First-principles data

formula	symmetry	case	experiment	functional	formation enthalpy [eV/atom]
TlZnGaO₄	R3m, no. 160	-	-	DFT-r2SCAN	-1.48
ordered In₀.₅Ga₀.₅O	R3̄m, no. 166	-	-	DFT-HSE06	-1.49
Sr₂PdIn₃	P3m1, no. 156	-	-	DFT-r2SCAN	-0.59
MnIn₂F₆	Imma, no. 74	-	-	r2SCANh	-2.65
Ag₂In₂Te₃Se	C2, no. 5	-	-	DFT-r2SCAN	-0.41
ordered In₀.₇₅Al₀.₂₅Sb	I4̄2m, no. 121	-	-	r2SCAN+rVV10	-0.21
FeCo₆	C2/m, no. 12	-	-	r2SCAN+rVV10	-0.06
MnNiSi	Pnma	-	-	DFT-r2SCAN	-0.53
CdBeSe₂	I4̄2d, no. 122	-	-	DFT-HSE06	-0.81
Mo2Ga5	P4/mbm	-	-	DFT-r2SCAN	-0.12
CaBiO3	P21/c	-	-	r2SCAN+rVV10	-2.06
Mn5Si3-type Zr5Si3	P63/mcm	-	formation enthalpy = -613 kJ/mol, or -0.794 eV/atom	DFT-r2SCAN	-0.87
BiInTe	Pnma	-	-	DFT-HSE06	-0.31
BaHg	Pm3̄m, no. 221	-	-	DFT-r2SCAN	-0.59
Pt₃Au	R3̄m, no. 166	-	-	DFT-r2SCAN	0.03
BaMg₅Bi₄	P3̄m1, no. 164	-	-	DFT-r2SCAN	-0.55
Ge₂Te₃	P1̄, no. 2	-	-	r2SCAN+rVV10	-0.01
strontium gallate (SrGa₂O₄)	P6₃, no. 173	-	-	DFT-r2SCAN	-2.44
CaSnF4	P4/mmm	-	-	DFT-r2SCAN	-3.24
vanadium(IV) oxide(M)	-	no spin	VO2 (monoclinic, P21/c): formation enthalpy = -718 kJ/mol (298 K)	DFT-r2SCAN	-2.57
nickel(II) niobate (NiNb₂O₆)	P4₂/mnm, no. 136	-	-	DFT-r2SCAN	-2.52
PtVO4	I41md	-	-	r2SCAN+U	-1.63
SrCa3Ti4O12	Pm	-	-	DFT-HSE06	-3.26
sulvanite copper niobium sulfide	-	-	-	r2SCAN+rVV10	-0.69
Y3InSe6	Cmc21	-	-	r2SCAN+rVV10	-1.79
magnesium cobaltite (MgCo₂O₄)	Fd3̄m, no. 227	-	-	DFT-r2SCAN	-1.84
cubic perovskite strontium chromite	Pm3̄m, no. 221	-	-	DFT-r2SCAN	-2.69
barium superoxide (Ba(O₂)₂)	C2/c, no. 15	-	-	DFT-r2SCAN	-1.21
Nb2Sn	I4/mmm	-	-	DFT-r2SCAN	-0.19
BaCu(AsO₄)F	P2₁2₁2₁, no. 19	-	-	r2SCAN+U	-2.16
Ca₂CdP₂	Cmc2₁, no. 36	-	-	DFT-r2SCAN	-1.09
Y3Ir3Al	Cmcm	-	-	DFT-r2SCAN	-0.96